First-principles data

r2SCAN-D4//ωB97X-D3(BJ) predicts that the gas-phase dissociative electron attachment e⁻ + Co(vtms)(CO)2(NO) → Co(CO)2(NO)⁻ + SiMe3(vinyl) (vtms: vinyltrimethylsilane) (remark: not checked against measurements) has a 0 K thermochemical limit for the reaction of -0.55 eV.
r2SCAN predicts that an In atom (with a share of the trapped electrons; neighbours O at 2.07, 2.12, 2.27 and 2.43 Å; nearest metal Zn at 2.56 Å; 2.67 Å from the defect) at interstitial H (charge -1; as a hydroxyl; nearest metals Zn at 2.4 Å, Zn at 2.5 Å, In at 2.7 Å, In at 2.9 Å and In at 3.0 Å) in amorphous In-Ga-Zn oxide (In:Ga:Zn = 2:1:2) (remark: a learned potential made the glass; it may ionize in a larger cell; metals trap two of the electrons, and in HSE06 such forms are almost never as stable as charge +1; includes a lasting rearrangement of the glass) has an increase in s-electron count within the atomic sphere relative to the same atom without the defect of 0.16.